Calculated properties

According to r2SCAN meta-GGA, a (001) slab of Au5Ag6Ga (space group Immm, orthorhombic) (t_film = 6.0 Å) has a mean NN distance of 2.808 Å, a separation of the film's two opposite outermost atomic planes of 4.067 Å and a shortest interatomic contact of 2.714 Å.

According to r2SCAN meta-GGA, a (10-10) slab of Pt2In3 (space group P-3m1, trigonal) (t_film = 3.9 Å) has a mean NN distance of 2.649 Å, a separation of the film's two opposite outermost atomic planes of 3.048 Å and a shortest interatomic contact of 2.646 Å.